* TiGeSi (F222): GGA-PBE formation energy from the elements -0.46 eV per atom
* CoB(100) surface (Pnma), d_slab = 5.1 Å: DFT-LDA (remark: doubtful) density of states N(E) averaged over approximately E_F ± 0.2 eV 0.747 states/eV per atom